SrCaAuSb (F-43m), +1.5% uniaxial strain along [100], other dimensions held | evGW0@r2SCAN | calculated lowest direct bandgap 0.789 eV
BeAg2SnS4 (I-4) | HSE06 | calculated lowest direct bandgap 2.077 eV
ordered PbSbO2Br0.5Cl0.5 (Amm2, orthorhombic), -1.6% uniaxial strain along [001] | BEEF-vdW | calculated lowest direct bandgap 2.015 eV
ordered K0.5Na0.5BaBr3 (R3, rhombohedral), +1.5% biaxial strain in the (0001) plane, other dimensions held | GGA-PBEsol | calculated lowest direct bandgap 4.418 eV
Cd5MgTe6 (C222, orthorhombic) | RS-DDH | calculated lowest direct bandgap 1.817 eV
Pb2CdSnSe4 (R3m), +0.8% uniaxial strain along [0001] | GGA-PBEsol | calculated lowest direct bandgap 0.157 eV
K2LiScI2Br4 (I4/m), +0.75% biaxial strain in the (110) plane | rMS-RPBEl | calculated lowest direct bandgap 3.328 eV
BAl3P3Sb (Amm2) | M05-2X | calculated lowest direct bandgap 3.592 eV
ordered Mg0.25Cd0.75S0.25Se0.75 (R3m, rhombohedral), +2% biaxial strain in the (0001) plane | HSE06 | calculated lowest direct bandgap 1.832 eV | energy difference ΔE with respect to the unstrained lattice 6.126 meV atom⁻¹ | mean biaxial stress (tension positive) 1.762 GPa
AlB3N3As (Cm, monoclinic), on the lattice of AlB3N3P | HSE06 (remark: doubtful) | calculated lowest direct bandgap 0.857 eV
HgI (I4/mmm, tetragonal) | HSE06+D3 | calculated lowest direct bandgap 2.761 eV
SnSiC (P-3m1, trigonal) | HSE06 (remark: doubtful) | calculated lowest direct bandgap 0.353 eV